Within HSE06 ΔSCF on r2SCAN+rVV10 geometries, a C atom (bonded to H, 2 C and Ru; one of 6 alike) of intact adsorbed Ru(EtCp)2 on clean Cu<sub>2</sub>O(111) (coverage = 0.81/nm2) (remark: its lab check passed, but had no case like this; another termination may be more stable; the surface is metastable, as it has a lower form) is found to have a core-level C 1s binding energy (from the vacuum level of the adsorbate-free surface, calibrated to one measured line) of 290.15 eV.